When OH adsorbed on GaN(0001), with NH2 on three in four of the top Ga atoms and NH3 on the rest (coverage 0.95 per nm², reacted: OH2 (with H from the surface, unbound)) is calculated with rev-vdW-DF2//r²SCAN+rVV10 (remark: not checked against measurements; the slab has an unscreened polarization field; other products may be lower), the E_ads for reactive adsorption from the gas phase (negative if exothermic) is -1.16 eV.
When the reaction P (adatom) + Ge (top layer) → P (top layer) + Ge (adatom) (an adatom's exchange into the top layer) on clean Ge(001)-(2×1) (2.56 nm² simulation cell) is calculated with RPBE//r²SCAN+rVV10 (remark: not checked against measurements), the reaction energy is -0.26 eV.
We ran ωB97M-V/SMD//B3LYP-D4 on the aqueous reaction H3PO4 + Zr(OH)3(NHZr(OH)3) → Zr(OH)3(OP(O)(OH)2) + Zr(OH)3(NH2) (undissociated molecules at 1 mol/L in pure water, no explicit solvent) (remark: checked against only a few measurements) and found that its ΔG_rxn at 25 °C is -98.4 kJ/mol and its ΔrE (electronic) is -100.1 kJ/mol.
We ran r²SCAN+rVV10 on a free-standing (-111) film of 6 cation layers cut from monoclinic (P21/c) ZrO2 (bare, doped with 2 La for Zr and 1 O vacancy per 44 Å² cell, dopants in the outermost cation layer) (remark: this method missed its lab check) and found that its E_seg(La) relative to mid-slab sites (negative if the segregated site is preferred) is -1.388 eV per La.